{"formula": "PbZnSeTe", "sg": "P3m1, no. 156", "xc": "RPBE", "formation enthalpy [eV per atom]": -0.4}
{"formula": "orthorhombic NiGe", "sg": "Pnma, no. 62", "xc": "LDA", "formation enthalpy [eV per atom]": -0.4}
{"formula": "TiMoCo₆", "sg": "P6̄m2, no. 187", "xc": "SevenNet-l3i5 (machine-learned potential)", "formation enthalpy [eV per atom]": -0.2}
{"formula": "SnReS2Se2", "sg": "Cm", "xc": "MACE-MPA-0 (machine-learned potential)", "remark": "doubtful: it includes the strain energy of another functional's geometry", "formation enthalpy [eV per atom]": -0.2}
{"formula": "Ca₃Gd₂Al₉", "sg": "R3m, no. 160", "xc": "PBE+U", "formation enthalpy [eV per atom]": -0.3}
{"formula": "LiNiSi2", "sg": "Cmcm", "xc": "PBEsol", "remark": "doubtful: it includes the strain energy of another functional's geometry", "formation enthalpy [eV per atom]": -0.3}
{"formula": "Hf₄C₃Si", "sg": "P6₃/mmc, no. 194", "xc": "r2SCAN", "formation enthalpy [eV per atom]": -1.0}
{"formula": "RuRhCo₂", "sg": "P3m1, no. 156", "xc": "rSCAN", "remark": "doubtful: it includes the strain energy of another functional's geometry", "formation enthalpy [eV per atom]": 0.1}
{"formula": "Cs₂Cd₃N₂S", "sg": "P6/mmm, no. 191", "xc": "LDA", "formation enthalpy [eV per atom]": 0.1}
{"formula": "BeCo3O4", "sg": "I-42m", "xc": "AM05", "remark": "not the ground state; doubtful: it includes the strain energy of another functional's geometry", "formation enthalpy [eV per atom]": -1.0}
{"formula": "β-In₂Se₃", "experimental value": "In2Se3 (phase not stated): formation enthalpy -345.6 kJ/mol (298 K)", "xc": "PBE+D3(BJ)", "formation enthalpy [eV per atom]": -0.5}
{"formula": "GeSi4C", "sg": "P3m1", "xc": "vdW-DF-cx", "formation enthalpy [eV per atom]": 0.4}